Computed values

Q: What does DD-r2SCANH give for a Rh_Si center in sinoite (Si2N2O) (1 in 12)?
A: The theoretical energy gap between occupied and unoccupied states is 3.707 eV, the total spin magnetic moment of the cell is 1 Bohr magnetons and the maximum spin magnetic moment on a single atom is 0.613 Bohr magnetons.

Task: estimate the HISS result for CoPdAs6 in C2/m (remark: doubtful).
Answer: density of states N(E) averaged over approximately EF ± 0.4 eV 0.285 states/eV per atom

Task: estimate the OFR2 result for a N_i (q = 0) center in Sr5Cu2O8 in I4/mmm (45-atom cell) (remark: doubtful).
Answer: total spin magnetic moment of the cell 0.012 Bohr magnetons and maximum spin magnetic moment on a single atom 0.004 Bohr magnetons

Q: What does r²SCAN give for PdRhSe3 (10-10) in R-3 (7.3 Å film)?
A: The average nearest-neighbour interatomic distance is 2.411 Å, the slab thickness between the outermost nuclei is 6.172 Å and the shortest nearest-neighbor distance is 2.318 Å.

Q: What does PET-OMAD-S (machine-learned potential) give for the (010) surface of Ag5In2Sn2 in P-1 (15.2 Å film)?
A: The surface energy σ is 0.6 J/m2.

Task: estimate the PBEsol result for Li2AgI3 in Cmc2_1.
Answer: electron effective mass 0.31 m₀

Q: What does LDA give for an Ag_i (q = 0) center in Ca2Pd3AgAs4 in P-4m2 (40-atom cell)?
A: The density of states N(E) averaged over approximately EF ± 0.4 eV is 0.353 states/eV per atom.

Q: What does MACE-MPA-0+D3(BJ) (machine-learned potential) give for a neutral Sr vacancy (next to 4 S and 2 Se) in Sr5SSe4 in I4/mmm (30-atom cell, from the pure elements)?
A: The formation energy E_f is 5.5 eV.

Q: What does r²SCAN give for a Ba_Sr center (next to 4 Sn and 12 Zn) in Sr2Zn5Sn3 in Cmm2 (1 in 6)?
A: The density of states N(E) averaged over approximately EF ± 0.4 eV is 0.267 states/eV per atom.

Task: estimate the rVV10 result for Hf5Se7Te3 in P3m1.
Answer: density of states N(E) averaged over approximately EF ± 0.4 eV 0.230 states/eV per atom

Q: What does HSE06 give for Mg8LaSb6 in R-3 (remark: doubtful: it includes the strain energy of another functional's geometry)?
A: The ΔEf is -0.6 eV atom⁻¹.

Task: estimate the r²SCAN result for TiRh5Zn2 (1 0 0) in I4/mmm (9.8 Å film).
Answer: average nearest-neighbour interatomic distance 2.577 Å, slab thickness between the outermost nuclei 8.160 Å and shortest nearest-neighbor distance 2.510 Å

Q: What does r2SCAN+D3(BJ) give for O substituting for Se (3-fold site) in laitakarite (Bi4Se3) in R-3m (1 in 12)?
A: The substitution energy is -0.5 eV.

Task: estimate the r2SCAN+D3(BJ)-ATM+SOC result for Y substituting for La (next to 3 As and 3 Se) in La8As4PSe3 in R-3m (1 in 16).
Answer: density of states N(E) averaged over approximately EF ± 0.4 eV 0.344 states/eV per atom

Task: estimate the r²SCAN result for a Ge_Al center in AgAlS2 in P3m1 (25% Ge).
Answer: theoretical energy gap between occupied and unoccupied states 0.000 eV

Q: What does SG4 give for a neutral Se-on-Te antisite in TaWSe3Te in Imm2 (24-atom cell)?
A: The density of states N(E) averaged over approximately EF ± 0.4 eV is 0.429 states/eV per atom.